Relaxed structures from a DFT study of the C vacancy at the perfect screw dislocation in SiC (F-43m)

They can include metastable forms and reference structures, such as a clean host or a free molecule. Learned potentials proposed many of the starting structures, and made any amorphous part.

The defect in the dipole's cell (C287Si288, charge +2), relaxed in r2SCAN:
575
Lattice="16.3671 -15.1168 1.5399 15.8743 15.1168 -1.5401 0 0 12.3218" pbc="T T T"
Si 23.157 7.872 -0.755
C 10.636 7.201 -0.579
C 21.365 7.266 -0.603
Si 10.64 5.31 -0.525
Si 12.419 7.836 -0.469
Si 19.551 10.425 -0.465
C 14.235 4.711 -0.385
C 19.584 4.759 -0.45
Si 16.008 5.361 -0.382
C 16 7.247 -0.414
Si 17.778 7.894 -0.445
C 12.412 9.725 -0.441
C 17.769 9.78 -0.401
Si 14.19 10.37 -0.368
Si 14.261 2.825 -0.275
C 14.166 12.257 -0.256
Si 15.934 12.913 -0.224
C 10.925 -0.391 0.048
Si 26.031 0.277 0.041
Si 31.33 0.31 0.014
C 15.869 14.798 -0.03
Si 4.421 0.367 0.068
C 19.779 -2.799 0.319
Si 10.879 -2.279 0.295
C 4.372 2.247 0.297
Si 27.701 2.803 0.329
Si 21.549 -2.155 0.392
C 25.917 2.149 0.425
C 9.13 -2.99 0.522
Si 6.146 2.865 0.503
Si 9.097 -4.816 0.598
C 6.142 4.753 0.583
C 23.404 -5.348 0.673
Si 24.069 5.349 0.685
C 24.067 7.229 0.731
C 7.286 -5.365 0.836
Si 7.936 5.333 0.816
C 7.942 7.224 0.772
Si 25.199 -4.771 0.927
C 22.267 4.772 0.904
Si 9.739 7.813 0.931
C 25.2 -2.888 1.018
Si 22.233 2.923 0.966
Si 20.464 7.905 0.977
C 20.461 9.794 1.029
Si 5.422 -2.137 1.143
C 8.271 -0.462 1.121
C 9.805 2.145 1.073
C 11.55 4.688 1.062
Si 13.329 5.329 1.129
Si 18.681 5.388 1.102
C 13.319 7.218 1.09
C 18.68 7.27 1.077
Si 15.098 7.864 1.127
Si 11.522 10.335 1.095
C 3.649 -2.801 1.199
Si 26.97 -2.258 1.233
C 20.486 2.263 1.208
Si 11.575 2.797 1.175
C 16.909 4.738 1.168
C 15.086 9.751 1.165
Si 16.863 10.399 1.166
C 15.166 2.196 1.303
Si 16.926 2.853 1.276
C 16.832 12.286 1.282
C 26.919 -0.373 1.525
C 18.771 -0.288 1.545
Si 1.748 0.339 1.547
Si 9.949 0.267 1.461
Si 15.227 0.31 1.51
Si 20.487 0.392 1.462
C 5.315 -0.258 1.577
C 13.478 -0.348 1.556
Si 28.686 0.285 1.573
C 15.404 -12.921 1.747
Si 13.52 -2.234 1.747
Si 17.176 -12.266 1.771
C 17.088 -2.83 1.771
Si 18.849 -2.176 1.789
C 28.609 2.169 1.812
Si 3.474 2.873 1.84
C 17.153 -10.379 1.877
Si 13.582 -9.785 1.915
Si 18.93 -9.736 1.94
Si 15.349 -7.254 1.918
C 15.339 -5.367 1.882
Si 17.112 -4.719 1.883
C 11.757 -2.887 1.851
C 11.798 -10.431 1.978
C 13.57 -7.901 1.952
C 18.926 -7.846 1.967
C 20.707 -5.317 2.019
Si 11.766 -4.77 1.956
Si 8.182 -2.249 2.008
Si 9.988 -7.282 2.117
Si 20.707 -7.213 2.065
C 9.987 -5.407 2.118
Si 22.498 -4.707 2.149
C 22.509 -2.789 2.057
Si 6.997 0.443 2.106
C 7.052 2.307 2.096
Si 25.013 2.802 2.074
C 24.979 4.686 2.154
Si 23.158 7.88 2.325
Si 6.378 -4.696 2.44
C 23.189 2.24 2.411
C 8.857 4.695 2.428
C 26.114 -5.431 2.473
C 6.386 -2.795 2.537
Si 8.858 2.801 2.494
Si 21.36 5.395 2.483
C 10.639 7.196 2.514
C 21.366 7.271 2.482
Si 24.313 -2.278 2.564
C 19.582 4.764 2.636
Si 10.645 5.309 2.562
Si 12.421 7.832 2.617
Si 17.776 7.891 2.636
C 12.414 9.72 2.649
Si 19.548 10.419 2.616
C 27.885 -2.896 2.748
Si 19.579 2.889 2.746
C 14.23 4.706 2.696
Si 16.005 5.357 2.7
C 15.997 7.243 2.667
C 17.767 9.776 2.679
Si 14.19 10.368 2.717
Si 2.727 -2.176 2.806
Si 29.648 -2.236 2.849
Si 23.062 0.473 2.807
C 12.482 2.163 2.78
C 17.827 2.228 2.839
Si 14.254 2.818 2.807
C 14.164 12.256 2.835
Si 15.932 12.913 2.864
Si 12.537 0.281 3.046
Si 17.868 0.344 3.045
C 10.735 -0.374 3.134
C 2.624 -0.293 3.057
C 16.131 -0.319 3.079
C 21.428 -0.265 3.059
C 29.611 -0.349 3.053
Si 31.357 0.31 3.089
Si 4.363 0.358 3.141
C 15.867 14.798 3.066
Si 26.102 0.272 3.151
C 18.073 -12.891 3.289
Si 14.51 -12.294 3.323
C 14.422 -2.864 3.304
Si 16.18 -2.206 3.274
C 14.48 -10.408 3.43
Si 16.258 -9.759 3.427
C 18.016 -5.338 3.45
Si 14.44 -4.749 3.414
C 19.771 -2.802 3.396
Si 10.836 -2.25 3.376
C 4.369 2.249 3.379
Si 27.71 2.805 3.413
C 19.827 -10.359 3.488
C 16.246 -7.872 3.46
Si 12.673 -7.281 3.51
Si 18.025 -7.229 3.49
C 12.667 -5.399 3.482
Si 19.793 -4.7 3.513
Si 21.539 -2.169 3.467
C 24.423 -0.478 3.489
C 25.93 2.145 3.512
Si 10.9 -9.802 3.564
Si 21.606 -9.732 3.628
C 10.89 -7.925 3.612
C 21.606 -7.848 3.638
C 9.047 -2.819 3.598
Si 6.135 2.92 3.594
C 23.406 -5.368 3.748
Si 9.067 -4.741 3.675
C 6.137 4.782 3.67
Si 23.398 -7.258 3.796
Si 24.069 5.342 3.761
C 24.065 7.225 3.807
C 7.281 -5.348 3.917
Si 7.94 5.338 3.897
C 7.943 7.228 3.854
Si 25.219 -4.836 3.98
C 22.273 4.738 3.977
Si 9.738 7.815 4.023
C 25.252 -3.002 4.053
Si 22.239 2.87 4.082
C 11.545 4.676 4.148
Si 20.459 7.903 4.059
C 20.454 9.786 4.111
Si 5.422 -2.159 4.221
C 9.785 2.118 4.177
C 16.908 4.738 4.25
Si 13.327 5.323 4.213
Si 18.679 5.387 4.186
C 13.319 7.213 4.174
C 18.677 7.269 4.159
Si 15.098 7.861 4.209
C 15.088 9.749 4.248
Si 11.52 10.332 4.185
Si 16.866 10.4 4.247
C 3.647 -2.812 4.278
Si 27.005 -2.287 4.297
C 20.483 2.243 4.288
Si 11.565 2.781 4.266
C 15.166 2.196 4.383
Si 16.925 2.854 4.359
C 16.836 12.287 4.364
C 13.477 -0.352 4.607
C 27.049 -0.395 4.566
C 5.256 -0.292 4.635
C 18.77 -0.291 4.62
Si 1.75 0.339 4.645
Si 15.224 0.309 4.576
Si 28.748 0.281 4.639
Si 6.977 0.416 4.623
Si 20.504 0.369 4.558
Si 9.902 0.242 4.72
C 15.413 -12.92 4.826
Si 13.516 -2.237 4.817
Si 17.18 -12.266 4.85
C 11.753 -2.893 4.909
C 17.085 -2.832 4.853
Si 18.843 -2.178 4.869
C 28.623 2.164 4.889
Si 3.474 2.873 4.925
C 17.155 -10.38 4.957
Si 13.584 -9.784 4.996
Si 18.931 -9.738 5.02
C 13.57 -7.9 5.035
C 18.923 -7.851 5.047
Si 15.348 -7.254 5
C 15.338 -5.367 4.965
Si 11.764 -4.775 5.024
Si 17.11 -4.721 4.964
C 11.801 -10.43 5.063
Si 20.703 -7.224 5.143
C 20.698 -5.334 5.095
C 22.483 -2.835 5.11
Si 9.985 -7.286 5.179
C 9.983 -5.409 5.167
Si 22.482 -4.73 5.216
C 24.397 -0.498 5.153
C 7.041 2.24 5.155
Si 24.975 2.806 5.162
C 24.974 4.692 5.234
Si 8.175 -2.3 5.265
Si 23.156 7.871 5.405
Si 6.368 -4.709 5.528
Si 24.29 -2.331 5.454
C 8.848 4.692 5.509
C 26.107 -5.421 5.569
C 6.367 -2.823 5.639
C 8.264 -0.47 5.607
C 23.17 2.222 5.551
Si 8.838 2.796 5.573
Si 10.64 5.307 5.645
Si 21.361 5.386 5.562
C 10.636 7.197 5.598
C 21.366 7.263 5.557
C 19.584 4.757 5.715
C 16 7.246 5.749
Si 12.421 7.831 5.7
Si 17.778 7.894 5.717
C 12.413 9.719 5.732
Si 19.551 10.425 5.697
C 27.869 -2.897 5.846
Si 19.587 2.88 5.831
C 14.235 4.71 5.778
Si 16.007 5.36 5.781
C 17.77 9.78 5.761
Si 14.191 10.366 5.799
Si 2.732 -2.17 5.887
Si 29.637 -2.24 5.941
C 12.5 2.166 5.863
C 17.831 2.225 5.922
Si 14.261 2.824 5.888
C 14.163 12.253 5.916
Si 15.932 12.91 5.944
Si 26.025 0.242 6.036
C 2.656 -0.286 6.146
C 21.384 -0.298 6.122
Si 12.619 0.281 6.125
Si 17.874 0.342 6.127
Si 23.1 0.406 6.099
C 15.866 14.796 6.145
C 10.925 -0.391 6.21
C 29.582 -0.354 6.162
C 16.123 -0.318 6.164
Si 31.34 0.308 6.188
Si 4.42 0.368 6.232
C 18.073 -12.891 6.373
Si 14.516 -12.292 6.402
C 14.414 -2.859 6.385
Si 16.177 -2.205 6.355
C 14.483 -10.408 6.51
Si 16.259 -9.759 6.506
C 16.247 -7.873 6.54
C 18.015 -5.342 6.53
Si 14.436 -4.746 6.495
C 19.765 -2.816 6.472
Si 10.878 -2.279 6.457
Si 21.523 -2.168 6.513
C 4.372 2.249 6.46
Si 27.694 2.788 6.477
C 19.827 -10.357 6.57
Si 10.894 -9.797 6.643
Si 12.669 -7.277 6.591
Si 18.024 -7.231 6.57
C 12.66 -5.392 6.563
Si 19.789 -4.706 6.589
C 25.907 2.118 6.565
Si 21.606 -9.725 6.719
C 10.883 -7.911 6.692
C 21.606 -7.84 6.722
C 9.129 -2.99 6.683
Si 6.147 2.867 6.665
C 6.143 4.757 6.745
C 23.398 -5.353 6.827
Si 9.097 -4.816 6.759
Si 24.068 5.354 6.842
Si 23.399 -7.253 6.878
C 7.94 7.235 6.934
C 24.067 7.233 6.891
C 7.286 -5.365 6.996
Si 7.937 5.339 6.978
Si 25.189 -4.784 7.051
C 25.173 -2.858 7.097
Si 22.268 2.901 7.134
C 22.272 4.764 7.065
Si 9.731 7.836 7.095
Si 20.464 7.906 7.138
C 9.805 2.146 7.236
C 11.551 4.688 7.227
C 18.681 7.271 7.238
C 20.462 9.794 7.188
Si 5.422 -2.137 7.304
C 8.271 -0.461 7.282
Si 11.575 2.797 7.339
C 16.909 4.738 7.33
Si 13.33 5.329 7.293
Si 18.682 5.388 7.264
C 13.321 7.217 7.255
Si 15.099 7.862 7.29
C 15.088 9.749 7.329
Si 11.514 10.349 7.257
Si 16.865 10.398 7.328
C 3.649 -2.801 7.361
Si 26.959 -2.263 7.373
C 20.508 2.246 7.369
Si 16.926 2.854 7.44
C 16.834 12.284 7.445
C 15.166 2.196 7.466
C 26.817 -0.386 7.634
Si 9.948 0.267 7.623
Si 20.527 0.364 7.629
C 5.316 -0.257 7.739
C 13.478 -0.349 7.72
C 18.787 -0.291 7.715
Si 1.746 0.339 7.716
Si 15.227 0.31 7.675
Si 28.646 0.281 7.72
C 15.408 -12.922 7.911
Si 17.178 -12.266 7.933
C 17.092 -2.831 7.932
Si 13.521 -2.234 7.91
C 17.154 -10.379 8.039
C 15.339 -5.368 8.044
Si 17.112 -4.72 8.044
C 11.758 -2.886 8.013
Si 18.855 -2.179 7.952
C 28.593 2.16 7.968
Si 3.474 2.874 8.003
C 11.794 -10.44 8.137
Si 13.58 -9.79 8.073
Si 18.931 -9.736 8.102
C 13.568 -7.904 8.113
C 18.925 -7.846 8.128
Si 15.348 -7.256 8.079
Si 11.766 -4.77 8.117
Si 20.706 -7.216 8.226
C 20.702 -5.319 8.178
C 22.482 -2.799 8.198
Si 8.182 -2.248 8.169
Si 24.991 2.829 8.227
Si 9.988 -7.281 8.277
C 9.988 -5.406 8.279
Si 22.49 -4.729 8.306
Si 6.998 0.445 8.267
C 7.053 2.31 8.258
C 24.985 4.705 8.31
Si 23.287 0.346 8.546
Si 23.159 7.883 8.485
C 26.091 -5.379 8.634
Si 6.379 -4.695 8.6
Si 24.261 -2.351 8.588
C 23.22 2.254 8.617
C 8.858 4.701 8.589
Si 21.363 5.397 8.64
C 21.367 7.274 8.641
C 6.387 -2.795 8.698
Si 8.859 2.805 8.655
Si 10.643 5.319 8.722
C 10.634 7.215 8.671
C 19.585 4.762 8.793
C 15.999 7.243 8.828
Si 12.42 7.841 8.776
Si 17.777 7.891 8.797
C 12.408 9.731 8.806
C 17.769 9.776 8.84
Si 19.55 10.419 8.776
C 27.853 -2.878 8.911
C 12.482 2.163 8.942
Si 19.591 2.884 8.898
C 14.232 4.706 8.858
Si 16.006 5.358 8.861
Si 14.189 10.371 8.876
Si 2.728 -2.176 8.967
Si 29.628 -2.236 9.012
C 17.834 2.228 8.998
Si 14.253 2.818 8.969
C 14.157 12.26 8.991
Si 15.928 12.912 9.022
C 2.626 -0.294 9.22
C 16.138 -0.318 9.242
C 21.55 -0.271 9.209
C 29.554 -0.35 9.218
Si 12.536 0.281 9.208
Si 17.879 0.343 9.204
C 15.856 14.798 9.221
C 10.734 -0.374 9.295
Si 25.996 0.303 9.262
Si 31.328 0.308 9.253
Si 4.364 0.359 9.303
Si 16.186 -2.205 9.436
C 18.072 -12.891 9.452
Si 14.503 -12.299 9.481
C 14.426 -2.863 9.465
Si 10.836 -2.249 9.537
C 4.37 2.25 9.54
C 14.476 -10.412 9.59
C 19.828 -10.356 9.65
Si 16.256 -9.761 9.587
C 16.246 -7.873 9.621
C 12.67 -5.397 9.643
C 18.02 -5.336 9.611
Si 14.442 -4.748 9.575
C 19.786 -2.799 9.556
Si 21.556 -2.152 9.635
Si 27.703 2.799 9.567
Si 10.901 -9.798 9.72
Si 12.674 -7.28 9.671
Si 18.026 -7.228 9.652
Si 19.797 -4.696 9.677
C 25.899 2.157 9.665
Si 21.608 -9.727 9.79
C 10.893 -7.922 9.772
C 21.609 -7.839 9.8
Si 9.068 -4.74 9.836
C 9.048 -2.818 9.759
Si 6.136 2.923 9.755
C 6.139 4.786 9.831
C 23.398 -5.342 9.912
Si 24.067 5.349 9.92
Si 23.4 -7.245 9.961
C 7.942 7.241 10.014
C 24.067 7.23 9.968
C 7.282 -5.346 10.078
Si 25.187 -4.756 10.137
C 22.272 4.751 10.134
Si 7.941 5.347 10.058
C 25.171 -2.824 10.198
Si 22.269 2.88 10.183
Si 9.73 7.845 10.173
Si 20.46 7.904 10.219
C 9.785 2.119 10.337
C 11.545 4.679 10.304
Si 18.681 5.387 10.342
C 13.319 7.216 10.331
C 18.679 7.268 10.319
C 20.455 9.787 10.272
Si 11.513 10.357 10.337
C 3.649 -2.812 10.439
Si 5.424 -2.159 10.382
C 20.503 2.253 10.435
Si 11.565 2.783 10.424
C 16.909 4.738 10.409
Si 13.327 5.326 10.371
Si 15.099 7.863 10.368
C 15.088 9.75 10.405
Si 16.866 10.4 10.406
Si 26.967 -2.241 10.456
C 15.166 2.196 10.542
Si 16.927 2.854 10.515
C 16.837 12.287 10.521
C 26.896 -0.362 10.731
Si 15.226 0.31 10.735
Si 20.546 0.385 10.667
C 13.478 -0.351 10.767
C 5.258 -0.292 10.795
C 18.802 -0.287 10.77
Si 1.745 0.339 10.802
Si 28.674 0.29 10.797
Si 6.979 0.417 10.783
Si 9.902 0.243 10.881
C 15.401 -12.923 10.987
Si 17.175 -12.268 11.011
C 17.096 -2.827 11.014
Si 13.517 -2.236 10.977
Si 18.86 -2.173 11.03
C 17.153 -10.381 11.118
C 15.341 -5.366 11.126
Si 17.115 -4.718 11.126
C 11.754 -2.892 11.069
C 28.603 2.168 11.05
Si 3.473 2.873 11.085
C 11.794 -10.434 11.221
Si 13.581 -9.787 11.156
Si 18.931 -9.736 11.182
C 13.569 -7.902 11.196
C 18.925 -7.847 11.208
Si 15.349 -7.254 11.161
Si 11.765 -4.774 11.185
Si 9.987 -7.283 11.339
Si 20.707 -7.216 11.307
C 9.985 -5.407 11.328
C 20.704 -5.322 11.26
C 22.493 -2.803 11.296
C 7.042 2.241 11.315
Si 24.981 2.815 11.329
Si 22.487 -4.706 11.395
Si 8.175 -2.3 11.426
C 24.975 4.697 11.394
C 26.09 -5.368 11.717
Si 6.369 -4.709 11.689
C 23.162 2.285 11.698
Si 8.838 2.797 11.733
C 8.848 4.693 11.666
Si 21.362 5.391 11.714
C 6.368 -2.823 11.8
Si 24.274 -2.257 11.759
C 8.265 -0.47 11.768
C 27.854 -2.872 11.992
Si 2.733 -2.171 12.046
Si 23.011 0.508 12.035
C 12.5 2.166 12.021
Si 19.586 2.883 11.974
Si 29.628 -2.231 12.093
C 17.831 2.226 12.076
C 24.394 -0.477 12.153
C 2.656 -0.287 12.302
C 16.127 -0.317 12.317
C 21.392 -0.26 12.305
C 29.561 -0.346 12.302
Si 12.619 0.281 12.284
Si 17.879 0.344 12.274
C 18.07 -12.891 12.532
C 14.416 -2.858 12.544
Si 16.18 -2.204 12.514
Si 14.507 -12.294 12.563
C 14.479 -10.409 12.671
C 19.827 -10.357 12.731
Si 16.258 -9.76 12.667
C 16.248 -7.872 12.701
Si 18.026 -7.227 12.732
C 12.661 -5.391 12.723
C 18.02 -5.337 12.692
Si 14.437 -4.745 12.655
Si 10.895 -9.794 12.805
Si 12.67 -7.276 12.752
Si 19.797 -4.696 12.757
Si 21.606 -9.723 12.88
C 10.884 -7.909 12.852
C 21.607 -7.838 12.884
Si 23.4 -7.244 13.043
